Computed values

optB88-vdW run on LiSrBO3 (P21/c, no. 14) finished: formation energy = -2.90 eV/atom